First-principles data

CuAg3Cd2Ge2S2Te6 (#1), under an applied pressure of 8 GPa / HSE / mass density 6.941 g/cm³ / average nearest-neighbour interatomic distance 2.434 Å / maximum first-shell bond length around cadmium 2.896 Å / relative volume change -17.92 %